Computed values

SnB2TiO6 in #148 | HISS | theoretical energy gap 3.87 eV
Al2BP3 in #156 | r2SCAN+D3(BJ) | theoretical energy gap 1.31 eV
Pd5Al7 in #107 | HSE06 | theoretical energy gap 0.00 eV
rutile stannic oxide | HISS | theoretical energy gap 4.39 eV [lab value: band gap = 3.54 eV (tetragonal, 300 K)]
LT-TiPtGe | RS-DDH | theoretical energy gap 1.26 eV
Al4NPAs2 in Amm2 | OFR2 | theoretical energy gap 0.00 eV
8H-silicon carbide | HSE06 | theoretical energy gap 2.68 eV [lab value: band gap = 2.86 eV (8H, indirect, exciton gap)]
CuPt2Si in #12 | r2SCAN-L | theoretical energy gap 0.00 eV
Sr6Te2S3Se in #5 | LDA | theoretical energy gap 1.81 eV
VCoSi in #186 | LDA+SOC | theoretical energy gap 0.00 eV
selenium disulfide in #5, [010] axis strained uniaxially by +1.5% | DD-RSH-CAM | theoretical energy gap 2.59 eV
In4Bi in P-3m1, +0.8% uniaxial strain along [1-100] | HSE06 | theoretical energy gap 0.00 eV